compound  space group  method  formation energy [eV per atom]
tetragonal Sc$_{2}$N  No. 141  PET-OMAD-S (machine-learned potential)  -1.4
tetragonal Hf$_{5}$NbIn$_{2}$  No. 139  PBEsol  -0.1